We ran r2SCAN on a (10-10) slab of Mg2B (P-3m1) (terminated by a half layer of Mg, with MgB beneath) and found that its outer atoms move out from slab middle (Mg) is 0.22 Å.

When the (11-20) surface of Li2Pt (P6/mmm) (ending in Li2Pt over Li2Pt) is calculated with r2SCAN, the outer atoms move out from slab middle (Li) is 0.11 Å and the outer atoms move out from slab middle (Pt) is -0.20 Å.

We ran r2SCAN on a (0 0 1) slab of TaTi4C5 (I4/m) (TaTi4C5-terminated, with TaTi4C5 beneath) and found that its outer atoms move out from slab middle (C) is 0.02 Å, its outer atoms move out from slab middle (Ta) is -0.11 Å and its outer atoms move out from slab middle (Ti) is -0.10 Å.

When a (21-34) slab of Nb3HfO6 (R-3) (terminated by Hf0.5Nb0.5O2 (out of Nb3HfO6), with Hf0.5Nb2.5O4 (out of Nb3HfO6) and Nb3HfO6 beneath) is calculated with r2SCAN, the outer atoms move out from slab middle (O) is 0.02 Å, the outer atoms move out from slab middle (Nb) is -0.01 Å and the outer atoms move out from slab middle (Hf) is -0.26 Å.

When a (11-20) slab of ZrI3 (zirconium triiodide) (P63/mcm) (terminated by I (out of 3 I), with 2 I (out of 3 I) and 2 Zr beneath) is calculated with r2SCAN+rVV10, the outer atoms move out from slab middle (I) is 0.02 Å.

We ran r2SCAN on the (001) surface of LaFe2P2 (I4/mmm) (ending in half a plane of La over P) and found that its outer atoms move out from slab middle (La) is -0.43 Å.

We ran r2SCAN on a (0 1 0) slab of PtHo3 (Pnma) (Ho-terminated, with HoPt beneath) and found that its outer atoms move out from slab middle (Ho) is -0.21 Å.

When a (0 0 1) slab of VSrHTeO6 (P21/c) (O-terminated, with O and Sr beneath) is calculated with r2SCAN, the outer atoms move out from slab middle (O) is 0.07 Å.